Simulation summary

Calculations on LaPdCuGa2(100) surface in P4/nmm with r²SCAN yield a work function of 3.9 eV.

With r²SCAN, we obtain for the (021) surface of GdCoAl4 in Cmcm a work function of 3.6 eV.

Calculations on CaNi2Ge2(103) surface in I4/mmm (spin-paired calculation) with GGA-PBEsol yield a work function of 4.0 eV.

Calculations on the (102) surface of TaCu3 in P4/mmm with r²SCAN yield a work function of 4.6 eV.

With r²SCAN, we obtain for Fe8Co2Ga(010) surface in C2/m a work function of 3.8 eV.

With r²SCAN, we obtain for Ca3Pd7As4(112) surface in C2/m a work function of 4.1 eV.

Calculations on Nb2AlB6(0001) surface in P6/mmm with r²SCAN yield a work function of 4.8 eV.

Calculations on the (10-10) surface of Sc3RhAl3Si2 in P-62m with r²SCAN yield a work function of 3.5 eV.

With r²SCAN, we obtain for Mn3Al5(104) surface in P4/mmm a work function of 4.5 eV.

Calculations on Zr2Ir(101) surface in I4/mcm with r²SCAN yield a work function of 3.8 eV.

Calculations on the (0001) surface plane of VGe2 (vanadium digermanide) in P6_222 with r²SCAN yield a work function of 4.3 eV.

Calculations on V8Ga(01-12) surface in R-3 with r²SCAN yield a work function of 3.9 eV.